Simulation summary

SiSeS [P2$_{1}$/c], temperature: 20 | self-consistent phonons (a learned potential corrected by r2SCAN+rVV10, on DFT's structure as the potential relaxed it when warm) | minimum static SCPH frequency in the supercell at 20 K with a machine-learned potential corrected to r2SCAN 19 cm-1 | static-limit frequency of the lowest-lying mode that doubles the unit cell, from SCPH at 20 K with a machine-learned potential corrected to the r2SCAN level 19 cm-1 | lowest static optical phonon frequency at Γ (SCPH, r²SCAN-corrected potential, 20 K) 59 cm-1 | lattice anharmonicity σ for thermal plus zero-point displacements at 20 K by SCPH with an r2SCAN-corrected machine-learning force field 0.144 | volume at 20 K from SCPH with an r2SCAN-corrected machine-learned potential 25.09 Å³ per atom | vibrational contribution to the free energy at 20 K by SCPH with an interatomic potential corrected to the r2SCAN level 48.5 meV atom⁻¹